{"formula": "hafnium dioxide(100) slab", "sg": "Pca2_1, #29", "case": "10.4 Å film", "xc": "PBEsol", "ionization potential [eV]": 7.18}
{"formula": "ordered In0.5Ga0.5Bi", "sg": "P-4m2, #115", "xc": "PBEsol", "unit cell dimension a [Å]": 4.782, "unit cell dimension c [Å]": 4.783, "ρ [g cm⁻³]": 9.148, "nearest-neighbor distance averaged over all atoms [Å]": 3.054, "shortest interatomic distance [Å]": 3.054}
{"formula": "LaCN2Cl(010) slab", "sg": "P2_1/m, #11", "case": "4.0 Å film", "xc": "PBEsol", "ionization potential [eV]": 6.49}
{"formula": "L10 IrV", "sg": "P4/mmm", "case": "(110) surface, 9.6 Å film", "xc": "PBE", "near-Fermi-level density of states (DOS, window half-width ≈ 0.2 eV) [states/eV per atom]": 1.138}
{"formula": "LaTe2", "sg": "Pma2", "case": "(100) surface, 15.8 Å film", "xc": "PBEsol", "E_vac − E_F [eV]": 4.39}
{"formula": "WMoS2Se2", "sg": "P3m1, #156", "case": "V_{S}^× (next to 3 Mo), 24-atom cell", "xc": "PBE+D3(BJ)", "average outward displacement of the defect's nearest neighbors [Å]": -0.031, "maximum host-atom displacement [Å]": 0.043}
{"formula": "tin lead telluride SnPb3Te4", "sg": "R3m, #160", "case": "Li_{Sn}, 1 in 4", "xc": "PBEsol", "unit cell dimension a [Å]": 9.008, "unit cell dimension c [Å]": 11.03, "average bond length at the dopant site (6 nearest neighbors) [Å]": 3.177, "relative change in volume per atom [%]": -1.128}
{"formula": "sodium lithium aluminum oxide NaLiAl2O4", "sg": "C2/m, #12", "case": "Ag_{Na}, 1 in 4", "xc": "r2SCAN", "remark": "doubtful: it includes the strain energy of another functional's geometry", "substitutional energy [eV]": 3.85}
{"formula": "cubic scandium mononitride(001) slab", "case": "15.8 Å film", "xc": "PBE", "E_vac − E_F [eV]": 3.57}
{"formula": "ScSbSeTe2", "sg": "R3m", "case": "neutral Sb-on-Te antisite (next to 3 Sb), under -1% of biaxial strain in the (0001) plane (on the ordered crystal's own axes), 35-atom cell, from the pure elements", "xc": "PBEsol", "formation energy E_f [eV]": 0.14}
{"formula": "germanium(100) slab", "sg": "I4/mmm, #139", "case": "10.3 Å film, hydrogen-capped", "xc": "AM05", "ionization potential [eV]": 4.36}
{"formula": "α-thorium disilicide(110) slab", "case": "5.8 Å film", "xc": "PBEsol", "surface energy per unit area [J/m^2]": 1.16}